First-principles data

- a Σ9(221) grain boundary in Mo, second form: r²SCAN (CP2K, on a learned potential's structure, mesh ang: 28, transmission mesh ang: 130) RA 0.909 fΩ m²
- O2 on a monolayer of Pt on Ir(111), with oxygen at 3/8 ML, away from the pair: r²SCAN (our DFT code, free layers: 2, k points: 12, layers: 4, spin orbit: False, vacuum ang: 18) activation energy for O₂ dissociation 0.82 eV, dissociative chemisorption energy ΔE_diss of O₂ 0.45 eV, initial work function before O₂ adsorbs 6.10 eV